DFT results

| compound | space group | system | method | lowest zone-centre optic mode frequency (negative when imaginary) [cm-1] |
|---|---|---|---|---|
| YSc2N3 | I4/mmm, no. 139 | +2.4% biaxial strain in the (001) plane | PBEsol | 68.98 |
| MgCd2PAs | P3m1 | +2.4% uniaxial strain along [11-20] | MACE-MPA-0 (machine-learned potential) | 53.82 |
| HfTiCN | P3m1, no. 156 | - | PET-MAD-S 1.6 (machine-learned potential) | 191.4 |
| BSb | - | 2D sheet | PBEsol+D3(BJ) | 113.9 |
| ScSbSeTe2 | - | sheet, -1.2% biaxial strain in its plane | PBEsol | 48.28 |
| MoV2 | Fd-3m, no. 227 | - | PET-OMAD-S (machine-learned potential) | 169.2 |
| NbCo2 | Fd-3m | on the lattice of MoCo2 | SevenNet-0 (machine-learned potential) | 76.14 |
| Mg2ZrTiO6 | I4/m, no. 87 | - | PBE | -262.8 |